Calculated properties

r2SCAN meta-GGA predicts that calcium ruthenium trioxide (P6322) has an unscreened plasma frequency of 2.55 eV, a Fermi-surface rms average of v_F of 3.42 ×10⁵ m/s, a resistivity–mean free path product (ρλ) of 29.1 ×10⁻¹⁶ Ω m², a ħω_p,min of 0.15 eV, a largest principal plasma frequency of 4.40 eV and a ρλ product along the best axis of 9.76 ×10⁻¹⁶ Ω m².

r2SCAN meta-GGA predicts that Ti6RhGa5 (Immm) has an unscreened plasma frequency of 1.79 eV, a Fermi-surface rms average of v_F of 1.74 ×10⁵ m/s, a resistivity–mean free path product (ρλ) of 29.8 ×10⁻¹⁶ Ω m², a ħω_p,min of 1.75 eV, a largest principal plasma frequency of 1.84 eV and a ρλ product along the best axis of 29.3 ×10⁻¹⁶ Ω m².

r²SCAN+rVV10 predicts that Ba2NiAs3 (Fmmm) has an unscreened plasma frequency of 2.25 eV, a Fermi-surface rms average of v_F of 2.86 ×10⁵ m/s, a resistivity–mean free path product (ρλ) of 32.0 ×10⁻¹⁶ Ω m², a ħω_p,min of 1.06 eV, a largest principal plasma frequency of 3.12 eV and a ρλ product along the best axis of 19.2 ×10⁻¹⁶ Ω m².

r2SCAN meta-GGA predicts that Sr3YB24 (Pmmm) has an unscreened plasma frequency of 2.92 eV, a Fermi-surface rms average of v_F of 8.42 ×10⁵ m/s, a resistivity–mean free path product (ρλ) of 48.9 ×10⁻¹⁶ Ω m², a ħω_p,min of 1.57 eV, a largest principal plasma frequency of 3.44 eV and a ρλ product along the best axis of 35.2 ×10⁻¹⁶ Ω m².

r2SCAN meta-GGA gives In8GaSn2 (Immm) an unscreened plasma frequency of 6.42 eV, a Fermi-surface rms average of v_F of 10.1 ×10⁵ m/s, a resistivity–mean free path product (ρλ) of 12.9 ×10⁻¹⁶ Ω m², a ħω_p,min of 6.29 eV, a largest principal plasma frequency of 6.54 eV and a ρλ product along the best axis of 12.6 ×10⁻¹⁶ Ω m².

r2SCAN meta-GGA predicts that La4Pt3Au5 (Pm) has an unscreened plasma frequency of 3.10 eV, a Fermi-surface rms average of v_F of 4.36 ×10⁵ m/s, a resistivity–mean free path product (ρλ) of 23.8 ×10⁻¹⁶ Ω m², a ħω_p,min of 2.79 eV, a largest principal plasma frequency of 3.43 eV and a ρλ product along the best axis of 19.3 ×10⁻¹⁶ Ω m².

r2SCAN meta-GGA predicts that La2WC2 (P42/mnm) has an unscreened plasma frequency of 2.53 eV, a Fermi-surface rms average of v_F of 2.71 ×10⁵ m/s, a resistivity–mean free path product (ρλ) of 23.0 ×10⁻¹⁶ Ω m², a ħω_p,min of 1.20 eV, a largest principal plasma frequency of 2.98 eV and a ρλ product along the best axis of 17.0 ×10⁻¹⁶ Ω m².

r2SCAN meta-GGA gives Y3PdGa12 (P4/mmm) an unscreened plasma frequency of 4.70 eV, a Fermi-surface rms average of v_F of 6.71 ×10⁵ m/s, a resistivity–mean free path product (ρλ) of 16.2 ×10⁻¹⁶ Ω m², a ħω_p,min of 3.69 eV, a largest principal plasma frequency of 5.13 eV and a ρλ product along the best axis of 13.9 ×10⁻¹⁶ Ω m².

r²SCAN+rVV10 predicts that Sn3Bi2 (Immm) has an unscreened plasma frequency of 7.08 eV, a Fermi-surface rms average of v_F of 10.6 ×10⁵ m/s, a resistivity–mean free path product (ρλ) of 11.1 ×10⁻¹⁶ Ω m², a ħω_p,min of 5.68 eV, a largest principal plasma frequency of 8.29 eV and a ρλ product along the best axis of 8.46 ×10⁻¹⁶ Ω m².

r2SCAN meta-GGA predicts that MgPd5Au6 (Cmmm) has an unscreened plasma frequency of 5.56 eV, a Fermi-surface rms average of v_F of 7.11 ×10⁵ m/s, a resistivity–mean free path product (ρλ) of 12.5 ×10⁻¹⁶ Ω m², a ħω_p,min of 4.81 eV, a largest principal plasma frequency of 5.92 eV and a ρλ product along the best axis of 10.9 ×10⁻¹⁶ Ω m².

r2SCAN meta-GGA predicts that WMoB2 (Pmc21) has an unscreened plasma frequency of 6.13 eV, a Fermi-surface rms average of v_F of 5.71 ×10⁵ m/s, a resistivity–mean free path product (ρλ) of 8.49 ×10⁻¹⁶ Ω m², a ħω_p,min of 4.95 eV, a largest principal plasma frequency of 6.74 eV and a ρλ product along the best axis of 6.10 ×10⁻¹⁶ Ω m².

r2SCAN meta-GGA gives LaPd2Sn2 (C2/m) an unscreened plasma frequency of 4.91 eV, a Fermi-surface rms average of v_F of 6.48 ×10⁵ m/s, a resistivity–mean free path product (ρλ) of 14.3 ×10⁻¹⁶ Ω m², a ħω_p,min of 4.63 eV, a largest principal plasma frequency of 5.38 eV and a ρλ product along the best axis of 12.1 ×10⁻¹⁶ Ω m².